Within r2SCAN+rVV10, P(OMe)3 adsorbed on bare Cu(111) (intact molecule, surface coverage 1.14 nm^-2) is found to have a shortest bond from adsorbate P to surface Cu of 2.19 Å and a largest change in P-O bond length on adsorption of -0.035 Å.